Compound, Case, Method, Remark, Quadrupole coupling eQVzz/h of ⁶⁹Ga [MHz], Net spin on the atom (in its Voronoi cell) [electrons]
hexagonal GaN, "defect pair of iron on the gallium site and a native nitrogen interstitial, charge +1, spin 5/2, about C1 symmetry, nucleus: Ga with 4 N at 1.93 to 1.96 Å, 3.17 Å from the atom with the most spin", PBEsol on HSE06 geometries, a state with opposed spins is lower; not HSE06's ground state, 4.25, 0.011